Calculated properties

reaction Ti(C6H6)2* → Ti(cyclo[CCHCHCHCHCH])(C6H6)* + H* on Si-terminated C54-TiSi2(111) precovered with 15.4 Si per nm², periodic surface cell of 1.82 square nanometres
functional: rev-vdW-DF2
remark: this method missed its lab check on clean surfaces' barriers; the barrier may be too high, as the path starts above the reactants' lowest state; the layer is metastable; the barrier may be too low, as DFT didn't follow the whole path; it binds differently on the clean surface; the clean surface's cell may differ in width
change in transition-state energy from the clean surface, with both energies relative to the gas: -0.21 eV

melt-quenched amorphous InGaZnO4 (quench rate 270 K/ps), Ga atom (bonded to 4 O at 1.82 to 1.90 Å), no defects, quench #3
functional: HSE06 on r2SCAN geometries
remark: such values missed their lab check; a learned potential made the glass; the sign means little, as η is near 1
C_Q (e²qQ/h) of ⁷¹Ga: -12.4 MHz

tetragonal polymorph of HfO2 (P42/nmc) with zirconium replacing 50% of the host cations, no applied stress, one SQS realization with cell contents Hf16Zr16O64
functional: HSE06 on r2SCAN+rVV10 geometries
remark: the same calculation in r2SCAN+rVV10 missed its lab check
energy above the polar orthorhombic phase (Pca2_1): 54.1 meV per formula unit

reaction cyclo[C(CH2CH3)(SiCl)CHCHCHCH]* → (EtCp)* + SiCl* on Ni/Si-terminated NiSi(010) (axes b < a < c)
functional: optB88-vdW//rev-vdW-DF2
remark: the same calculation in rev-vdW-DF2 missed its lab check
intrinsic activation energy of the surface step, from the adsorbed reactant: 0.75 eV

Ir in place of one W atom 4.4 Å below the W(110) surface
functional: rev-vdW-DF2
remark: this method missed its lab check on pure metals
substitutional formation energy E_form (Ir supplied by solid iridium, W removed to solid tungsten): 0.70 eV

dissociation of adsorbed N(CH3)2 into adsorbed CH3NCH2 and H on the Al/Sc-terminated Al3Sc(111) surface
functional: optB88-vdW//rev-vdW-DF2
remark: the same calculation in rev-vdW-DF2 missed its lab check
intrinsic activation energy of the surface step, from the adsorbed reactant: 0.81 eV

O-site-doped ZnO (P63mc, [Br]/([Br]+[O]) = 6.25%, N_Br = 2.6×10²¹ cm⁻³), regularly spaced neutral dopants, constrained to the pristine r2SCAN cell, no SO coupling
functional: TASK on r2SCAN geometries
remark: the same calculation in HSE06 missed its lab check
optical bandgap increase with E_F raised rigidly in the undoped host bands to give the same electron count: 1.948 eV
rigid-band conductivity effective mass of the pure host at the same free-electron density: 0.559 m_e
unscreened Drude plasma frequency of the pure host with equivalent rigid-band electron doping: 2.55 eV

a-SiO2 (4.1 OH/nm²), C atom (in C3H7AlO; bonded to H, O and 2 C) of the adsorbed product of the step O-H* + O-AlMe(OiPr)* → (O)2Al(OiPr)* + CH4 (earlier: AlMe2(OiPr) monomer binds at O-H and loses Me as CH4), at a coverage of 0.69/nm²
functional: PBEsol ΔSCF on r2SCAN+rVV10 geometries
remark: not checked against measurements; one small patch, and a learned potential made the glass; the surface is metastable, as it has a lower form; the product may have lower forms
C 1s XPS chemical shift vs. C bonded to H, O and 2 C in gaseous dimethylaluminium isopropoxide: 0.56 eV

aqueous ligand substitution [ZrCl2(OH)2(H2O)2] + H⁺ + Cl⁻ → [ZrCl3(OH)(H2O)2] + H2O
functional: LC-ωPBE-D3(BJ)/SMD//B3LYP-D4 with no outer waters and a literature proton hydration energy
remark: not checked against measurements, and ωB97M-V/SMD's mean absolute error on binding constants is 8.1 log units
log10(K_eq) at T = 25 °C: 6.7

Al-terminated Al3Ta(110) with one Ta atom 1.3 Å below the surface replaced by O, relaxed O position: off-site
functional: BEEF-vdW on rescaled rev-vdW-DF2 geometries
remark: the same calculation in rev-vdW-DF2 missed its lab check on pure metals; metastable, as the impurity lies lower away from the site
energy to replace one tantalum atom with oxygen, using gaseous H2O minus H2 as the source and solid tantalum as the sink: 0.64 eV
solute segregation energy (zero at the corresponding site 4.0 Å deep, negative where this site is more stable): -0.31 eV

3C-SiC (space group F-43m), Mg on C's site, charge +4, Mg relaxed off the site, like an interstitial beside a vacancy, no free-carrier scattering, 1e20 defects/cm³
functional: r2SCAN + T-matrix and Boltzmann transport
remark: this method missed its lab check on dopants that give free carriers; the defect's scattering is probably a little low; may not be converged in the phonon mesh
LTC at 300 K with the defect modelled solely by changes in interatomic force constants: 187 W/(m K)

Ta2N (space group P-31m), interstitial Au
functional: r2SCAN meta-GGA
remark: not checked against measurements
heat of solution of Au from bulk gold: 7.32 eV

amorphous Si3N4 with 4.3 NH2 and 4.3 NH per nm², benzenethiol adsorbed, 1.16 nm² cell
functional: r2SCAN+rVV10
remark: one patch of a glass that a learned potential made; the slab has a lower form
d_min(S_molecule–H_surface): 2.45 Å
d_min(H_molecule–N_surface): 2.32 Å
net Bader charge of the adsorbed molecule: -0.01 e

a-InGaZnO (In:Ga:Zn = 3:1:1), O atom (neighbours Zn at 1.91 Å (which has 4 O), Zn at 2.03 Å (5 O), In at 2.16 Å (6 O), Zn at 2.28 Å (5 O)), defect-free, melt-quenched sample 1, broadened by 1 eV, energy scale aligned to the experimental peak of ZnO
functional: r2SCAN with half a core hole
remark: such values missed their lab check; a learned potential made the glass
photon energy at which the O K-edge absorption cross section first reaches 0.25 Mb: 531.77 eV
O K-edge absorption centroid position in the 528–548 eV window: 538.56 eV
X-ray absorption peak energy E_p (O K edge, 1st of 5 peaks): 534.3 eV
photon energy of O K-edge absorption peak 2 of 5: 537.6 eV
photon energy at the 3rd of 5 O K-edge absorption maxima: 540.2 eV
O K-edge XAS peak position (4th of 5 peaks): 542.3 eV

a-HfO2 (6.7 OH/nm²), diethyl sulfide adsorbed, 1.19 nm² periodic slab model
functional: r2SCAN+rVV10
remark: one patch of a glass that a learned potential made
difference in cell dipole moment, after minus before adsorption (positive if its positive end points outward): 0.19 e Å
ΔE_ZPE of adsorption: 0.03 eV
harmonic adsorption entropy at 250 °C and 1 bar: -167 J/(mol K)

a free-standing (001) film of 2 cation layers cut from polar orthorhombic (Pca21) ZrO2, polar axis c, bare, faces named by its polarization as cut
functional: one-shot HSE06 on r2SCAN+rVV10 orbitals and geometries
remark: not checked against measurements; the film left that phase as it relaxed, and what it became depends on the search; the k-mesh can miss a band edge
ionization energy at the positive polar face: 8.24 eV
ionization potential (IP) of the negative polar face: 8.24 eV
EA (positive polar face): 2.62 eV
χ (P⁻ surface): 2.62 eV
calculated band gap E_g (counting any surface states): 5.62 eV